{"formula": "La2Pd2Sn", "sg": "P4/mbm", "case": "(100) surface, 7.8 Å film", "xc": "r2SCAN+SOC", "average DOS within approximately ±0.2 eV of the Fermi level [states/eV per atom]": 0.584}
{"formula": "Ag₂Pt₇La₃", "sg": "C2/m", "case": "neutral lanthanum-site vacancy (20-fold site), 36-atom cell, chemical potentials of the pure elements", "xc": "PBEsol", "formation energy [eV]": 3.16}
{"formula": "Sc4FeZn3", "sg": "P4/mmm", "case": "(110) surface, 9.1 Å film", "xc": "PBEsol", "net magnetization [μB/atom]": 0.08}
{"formula": "Ti₅Te₄", "sg": "I4/m", "case": "antimony substitutional on titanium (12-fold site), substituted fraction x = 1/15", "xc": "r2SCAN", "average DOS within approximately ±0.4 eV of the Fermi level [states/eV per atom]": 0.784}
{"formula": "SnVS₄", "sg": "P2₁/c", "case": "neutral vanadium-site vacancy, 24-atom cell, chemical potentials of the pure elements", "xc": "SevenNet-l3i5 (machine-learned potential)", "formation energy [eV]": 1.99}
{"formula": "ordered Sn₀.₅Ge₀.₅S₀.₇₅Se₁.₂₅", "sg": "P3m1", "case": "indium substitutional on tin (next to 6 Se), substituted fraction x = 1/6", "xc": "SevenNet-l3i5+D3(BJ) (machine-learned potential)", "substitutional energy [eV]": 0.26}
{"formula": "Si₉C", "sg": "I4̄", "case": "neutral silicon-site vacancy (site 1 of 3), 30 atoms per supercell", "xc": "r2SCAN", "mean outward NN displacement Δr around the defect [Å]": -0.342, "largest host-atom relaxation distance [Å]": 0.414}
{"formula": "Zr₈C₄O₃", "sg": "C2/m", "case": "nitrogen substitutional on carbon (site 3 of 3), substituted fraction x = 1/8", "xc": "PBEsol", "average DOS within approximately ±0.4 eV of the Fermi level [states/eV per atom]": 0.362}
{"formula": "Pt₄Ni₄Ru₄Ti₃Ta", "sg": "Immm", "xc": "MACE-MPA-0 (machine-learned potential)", "cell volume per atom [A^3/atom]": 14.0}
{"formula": "ordered Ga₀.₇₅Al₀.₂₅P₀.₇₅Sb₀.₂₅", "sg": "Amm2", "case": "tin substitutional on aluminum, substituted fraction x = 1/4", "xc": "r2SCAN", "cell parameter a [Å]": 4.004, "unit cell dimension b [Å]": 8.068, "length of lattice vector c [Å]": 11.32, "average of the 4 shortest interatomic distances from the doping site [Å]": 2.605, "atomic volume change ΔΩ/Ω_0 [%]": 2.072}
{"formula": "NbTa₂Sc₃C₆", "sg": "C2/m", "xc": "PBEsol+DMFT", "largest screened d-shell local moment in the paramagnetic phase [μB]": 0.000, "max. instantaneous d moment [μB]": 1.623, "quasiparticle mass enhancement": 1.006}
{"formula": "Pt₂Ta", "sg": "I4/mmm", "case": "(110)-oriented surface, 11.9 Å slab", "xc": "r2SCAN+SOC", "remark": "doubtful: it includes the strain energy of another functional's geometry", "E_surf [J/m2]": 1.92}
{"formula": "Co₃NbTi₂", "sg": "Imma", "case": "(001)-oriented surface, 5.9 Å slab", "xc": "r2SCAN", "E_vac − E_F [eV]": 4.10}
{"formula": "ordered Hf₀.₄Zr₀.₂Ti₀.₄S₂", "sg": "C2/m", "case": "2D slab, 2-layer stack", "xc": "SOGGA", "valence band maximum below the vacuum level [eV]": 6.06}
{"formula": "ordered HfSTe₀.₅Se₀.₅", "case": "2D slab", "xc": "r2SCAN", "hole eff. mass (directional harmonic avg.) [m₀]": 0.211, "mixing energy relative to isostructural HfSTe and HfSSe sheets [meV/atom]": 1.777}
{"formula": "AgNa₃Ra₂Si₂S₈", "sg": "P2", "xc": "HSE06", "remark": "doubtful: it includes the strain energy of another functional's geometry", "enthalpy of mixing ΔH_mix from the I222 end members RaAg₂SiS₄ and RaNa₂SiS₄ [meV/atom]": 0.392}